Task: estimate the DFT-r2SCAN result for Si (Fd-3m) with Ga on 0.781% of the Si sites (3.9×10²⁰ cm⁻³) (periodic array of neutral dopants, at the undoped r2SCAN lattice) (remark: not checked against measurements).
Answer: difference in Fermi level depth in the valence band (with SOC minus without, undoped host, rigid bands, equal hole count) 0.015 eV

Q: What does PBE0-D3(BJ) give for the gas-phase reaction TiCl3(NEtMe) → TiHCl3 + MeN=CHMe (remark: not checked against measurements; the saddle lies below the separated products)?
A: The enthalpy of activation at 298 K (one step) is 205.3 kJ/mol and the single-step entropy of the transition state relative to the reactants at 298 K and 1 bar is -9 J/(mol K).

Task: estimate the DFT-r2SCAN result for an H atom (of a hydroxyl; nearest O at 0.971 and 1.92 Å; its O has Zn at 1.90 Å (which has 4 O), In at 2.34 Å (4 O)) at interstitial H (charge -1; as a hydroxyl; nearest metals Zn at 2.3 Å, Zn at 2.4 Å, In at 2.7 Å, In at 2.7 Å and In at 3.1 Å) in amorphous multicomponent oxide with In, Ga and Zn cations in a mole ratio of 5:1:6 (remark: such values missed their lab check, which had only other elements; a learned potential made the glass; metals trap two of the electrons, and in HSE06 such forms are almost never as stable as charge +1; includes a lasting rearrangement of the glass).
Answer: ²H quadrupole coupling constant C_Q 0.274 MHz and quadrupolar asymmetry 0.07

Task: estimate the DFT-r2SCAN result for Ag on Al's site in TiAl3 in I4/mmm (the lowest of the inequivalent sites) (remark: not checked against measurements).
Answer: dissolution energy of Ag with elemental bulk Ag and Al as reference states 1.16 eV

Task: estimate the HSE06 ΔSCF result for an O atom (bonded to 2 Si at 1.60 to 1.61 Å with an angle of 144°; 5.6 Å into the amorphous SiO2 from the interface at the Si face (0001) of 4H-SiC) in a stack of SiO₂ on the (0001) and (000-1) surfaces of 4H-SiC (remark: atoms' shifts narrowly missed their lab check; one small model of the interface).
Answer: O 1s XPS peak shift towards higher binding energy from the average position inside the amorphous SiO₂ 0.01 eV

Q: What does DFT (LDA) give for wz-AlN:Zn,Si with 8.33% Zn and 8.33% Si as percentages of all cation sites (fully relaxed Al₄₀Zn₄Si₄N₄₈ supercell, one special quasi-random structure) (remark: the same calculation in r2SCAN+rVV10 missed its lab check)?
A: The ordinary component of the high-frequency dielectric tensor, E ⊥ c is 4.60 and the ε∞ parallel to c is 4.85.

Q: What does r²SCAN+rVV10 give for a free-standing brookite TiO₂ nanosheet with (001) faces and 6 cation layers (2 adsorbed HCl per face per 50 Å² surface unit cell, indices based on a 9.2 × 5.4 × 5.1 Å unit cell) (remark: not checked against measurements; sensitive to the arrangement of H; the k-mesh can miss a band edge)?
A: The two-surface average ionization energy (IE) is 8.16 eV, the Eea averaged over the two sides is 5.41 eV and the calculated bandgap energy (counting any surface states) is 2.75 eV.

Q: What does transition-state theory on optB88-vdW//r²SCAN+rVV10 give for the reaction O-H* + Ru(tmm)(CO)3 → O-Ru(CO)3(tmm·H)* (Ru(tmm)(CO)3 = tricarbonyl(trimethylenemethane)ruthenium) at a full inhibitor layer of pivalic acid (bound by tBuCOOH + OH* → C5H9O2* + H2O; 0.7 per nm²) on amorphous SiO₂ with a methylated surface, used as a model of SiOCH, having 2.8 Si-CH₃ and 1.4 OH per square nanometer (cell footprint 1.45 nm², gas pressure set to 10 Pa) (remark: not checked against measurements; one patch of a glass that a learned potential made; the product can fall back, so it assumes a further step that takes 1 s; the slab may have a lower form; with estimated vibrations)?
A: The log10 of the net rate per site in s⁻¹ at 150 °C, ignoring competing reactions is -10.4, the log10 of the net rate per site in s⁻¹ at 250 °C, ignoring competing reactions is -11.1 and the log10 of the net rate per site in s⁻¹ at 350 °C, ignoring competing reactions is -11.5.

Task: estimate the rev-vdW-DF2 result for an ordered monolayer of the amine C12H27N (R-NH2 → RNH2*, R = dodecyl) on clean Co(0001) single-crystal surface (Γ = 4.76 molecules nm⁻², 1/cell).
Answer: number of gauche defects in the chains 0 per cell, average number of bonds anchoring the adsorbate to the surface 1 per molecule and N–Co adsorption bond length (N of the molecule, Co of the surface) 2.13 Å

Task: estimate the DFT (LDA) result for anatase TiO2 with 2 In for Ti and 1 O vacancy in 12 formula units (lowest arrangement found, stress-free) (remark: the same calculation in r2SCAN+rVV10 missed its lab check; the rutile cell can't hold a distortion that may lower it; these methods wrongly put other TiO2 phases below rutile).
Answer: total energy referenced to the rutile polymorph 0.3 meV per formula unit

Q: What does DFT-r2SCAN give for vacant O site near the boundary between non-crystalline ZrO₂ and non-crystalline Al₂O₃ (4.2 Å deep in the a-Al₂O₃ layer measured from interface 2, bonded to 3 Al) (remark: one site in one model; one charge is only metastable; includes a wider rearrangement of the stack; a lower structure may be missing; the same calculation in HSE06 missed its lab check)?
A: The Fermi level above the amorphous ZrO₂ VBM at which charge states +2 and +1 have equal formation energy is 4.40 eV.

Q: What does scalar-relativistic Hartree-Fock give for the chlorine–xenon neutral-atom pair in isolation (lowest electronic state found, relative to the separated-atom limit) (remark: not checked against measurements)?
A: The pair interaction energy at an interatomic distance of 0.25 Å is 9524.2 eV, the pair interaction energy at an interatomic distance of 0.3 Å is 6324.4 eV, the pair interaction energy at an interatomic distance of 0.35 Å is 4270.0 eV, the pair interaction energy at an interatomic distance of 0.4 Å is 3003.8 eV, the pair interaction energy at an interatomic distance of 0.45 Å is 2192.2 eV and the pair interaction energy at an interatomic distance of 0.5 Å is 1651.4 eV.

Q: What does r²SCAN+rVV10 give for H2S adsorbed on Ru(0001), with a full layer of H in fcc hollows (coverage 0.99 per nm², intact) (remark: not checked against measurements)?
A: The Ead (negative values indicate attraction to the surface) is -0.21 eV.

Task: estimate the RPBE//r²SCAN+rVV10 result for the removal of one surface atom as Cu(g) on copper (111) surface, bare before adsorption, with 13.7 × 10¹⁴ F atoms/cm² adsorbed (lateral cell area of 0.66 nm²) (remark: not checked against measurements; a rebuilt layer, which a real surface needn't reach; an upper bound).
Answer: removal energy at the easiest site found, with any ligands taken from the surface 2.98 eV

Q: What does B2GP-PLYP-D3(BJ)//ωB97X-D3(BJ) give for gaseous (SiF3)2O (name: hexafluorodisiloxane) (remark: the ion is at best metastable)?
A: The adiabatic electron affinity EA_ad is -0.12 eV.

Q: What does r²SCAN on HSE06 geometries give for Ti on Zr's site in monoclinic ZrO2 in P21/c (charge +2, spin 1, about C1 symmetry, nucleus: O with 1 Ti at 1.89 Å and 2 Zr at 2.21 to 2.41 Å, 2.54 Å from the atom with the most spin) (remark: a lower, rearranged state exists)?
A: The oxygen-17 quadrupole coupling constant (QCC) is -2.54 MHz and the spin density integrated over the atom's Voronoi cell is 0.325 electrons.

Task: estimate the LAK result for CaCu5-type SrCu5 in P6/mmm (remark: not checked against measurements).
Answer: areal ballistic conductance for transport normal to the (0001) plane 0.846 ×10¹⁵ S/m², areal ballistic conductance for transport normal to the (10-10) plane 0.575 ×10¹⁵ S/m², areal ballistic conductance for transport normal to the (11-20) plane 0.600 ×10¹⁵ S/m², areal ballistic conductance for transport normal to the (10-11) plane 0.803 ×10¹⁵ S/m² and mean ballistic G/A, averaged over all planes 0.711 ×10¹⁵ S/m²

Q: What does DFT-PBEsol give for the Σ13 (510)[001] symmetric tilt grain boundary in diamond-cubic Si (remark: not checked against measurements; a lower structure may exist)?
A: The grain boundary energy is 0.583 J/m².

Task: estimate the B2GP-PLYP-D3(BJ)//ωB97X-D3(BJ) result for the gas-phase dissociative ionization e⁻ + Y(EtCp)3 → Y(EtCp)2 + EtCp⁺ + 2 e⁻ (remark: not checked against measurements; a ground state's spin is unsure).
Answer: thermochemical threshold at 0 K 12.06 eV

Task: estimate the HSE06 ΔSCF on r²SCAN+rVV10 geometries result for a surface Mg atom (bonded to 5 O, and to C of the adsorbate; 0.1 Å above the adsorbate-free surface's top heavy atom) beside intact adsorbed CF2 on bare MgO(100) surface (areal coverage of 0.71 per square nanometer) (remark: its lab check passed, but had no case like this; at best metastable, as a reacted form is lower).
Answer: Mg 2p3/2 CLS relative to the substrate component 0.38 eV

Q: What does PBEsol + Landauer transport give for silicon at a coherent Σ3 (111)[1-10] twin boundary in face-centered cubic rhodium (substituted for Rh, areal solute concentration 5.33 atoms/nm²) (remark: the same calculation in r2SCAN missed its lab check on pure metals' clean boundaries; may not be converged)?
A: The impurity-induced excess boundary resistance (resistance × area) is 0.294 fΩ m², the specific resistance is 0.372 fΩ m², the mean electron reflection probability is 45.1 % and the G/A (Landauer) is 1.212 ×10¹⁵ S/m².

Q: What does rev-vdW-DF2 give for the reaction HCl* → Cl* + H* on N/Ti-terminated TiN(100) (remark: this method missed its lab check; no saddle, as the path falls straight to the products; a reactant or product has no intact minimum)?
A: The top of the proposed energy profile, with the gas-phase reactant as the zero of energy is -0.28 eV.

Task: estimate the r²SCAN+rVV10 result for polar orthorhombic (Pca21) HfO2 with Si on 6.25% of the cation sites ((111) film at +2% biaxial strain, one quasi-random Hf30Si2O64 cell) (remark: not checked against measurements; the polar phase is strongly distorted).
Answer: mean static dielectric constant at fixed strain 26.9, through-thickness static dielectric constant at fixed strain 25.3, mean optical dielectric constant 4.61, εa at fixed strain (static, long axis) 19.1, low-frequency dielectric constant along [010], clamped cell 30.8 and static dielectric constant along the polar c axis at fixed strain 30.7

Q: What does ωB97M-V//ωB97X-D3(BJ) give for the gas-phase dissociation GaMe(OAc) → Ga(OAc) + CH3 (remark: not checked against measurements)?
A: The ΔE_diss(0 K) is 1.01 eV.

Task: estimate the DFT-HSE06 result for As_Hf in m-HfO₂ (charge -2, spin 1/2, about C1 symmetry, nucleus: As with 2 O at 1.85 to 1.86 Å, part of the defect and with the most spin) (remark: this charge is never the stable one; the isotropic part lacks core polarization; in a test radical the isotropic part was over 25% off the all-electron value).
Answer: isotropic part of the ⁷⁵As hyperfine interaction -137 MHz and ⁷⁵As anisotropic hyperfine constant b (A∥ = a + 2b) 290 MHz

Task: estimate the r²SCAN+rVV10 result for the reaction Hf(CH3COO)* + CH3COOH(g) → Hf(CH3COO)2* + H* (on O) at a top Hf atom (originally bonded to 6 O) on bare monoclinic HfO2(-111) (1.31 nm² cell) (remark: not checked against measurements; a state may be metastable).
Answer: ΔE_rxn for the ligand-uptake step -2.19 eV

Task: estimate the r²SCAN with semicore states result for an O atom (bonded to 4 In at 2.11 to 2.22 Å) in amorphous indium gallium oxide with an atomic In:Ga ratio of 1:1 (pristine, quenched model 3) (remark: such values missed their lab check; a learned potential made the glass).
Answer: oxygen-17 quadrupolar coupling C_Q 2.45 MHz

Task: estimate the transition-state theory on r²SCAN+rVV10 result for the reaction HfCl4 → HfCl3* + Cl* at a full inhibitor layer of (dimethylamino)trimethylsilane (bound by SiMe3(NMe2) → SiC5H14N* + ½ H2; 1.8 per nm²) on clean (111) facet of Pt (cell footprint 1.67 nm², gas pressure set to 10 Pa) (remark: not checked against measurements; from a constrained structure, not a true saddle; the inhibitors move aside, over an unknown barrier; the top may be a constrained point on the way into the layer; with estimated vibrations).
Answer: Arrhenius activation energy Ea with the adsorbed state as initial state, T = 250 °C 0.41 eV, log10(ν / s⁻¹) of the reaction out of the adsorbed state at 250 °C 12.1, log10 of the rate constant from the adsorbed state in s⁻¹ at 250 °C 8.1, common logarithm of the rate coefficient for the reverse process (per second) at 250 °C -0.1 and log10 of the one-way (forward) rate per site in s⁻¹ at 250 °C, with no reverse reaction -0.5

Q: What does PBE0-D3(BJ)//ωB97X-D3(BJ) give for the gas-phase dissociative electron attachment e⁻ + SnCl3(OSiMe3) → SnCl3 + OSiMe3⁻ (remark: not checked against measurements)?
A: The thermochemical threshold at 0 K is 0.96 eV.

Q: What does B2GP-PLYP-D3(BJ)//ωB97X-D3(BJ) give for the removal of one hydrogen atom from an isolated GaHI₂ molecule to leave GaI₂ (remark: not checked against measurements)?
A: The ΔE_diss(0 K) is 2.94 eV.

Q: What does CCSD(T)//ωB97X-D3(BJ) give for the gas-phase dissociative electron attachment e⁻ + Si(OH)3(OMe) → Si(OH)3 + OCH3⁻ (remark: not checked against measurements)?
A: The thermochemical threshold at 0 K is 3.86 eV.

Q: What does PBEsol on HSE06 geometries give for C_O in sapphire (Al₂O₃) (charge +3, spin 1/2, about C1 symmetry, nucleus: C with 2 O at 1.41 to 1.43 Å and 2 Al at 2.16 to 2.18 Å, part of the defect and with the most spin)?
A: The A_iso(¹³C) is 93.0 MHz, the dipolar ¹³C hyperfine coupling constant T (A∥ = a_iso + 2T) is 64.9 MHz and the spin density integrated over the atom's Voronoi cell is 0.566 electrons.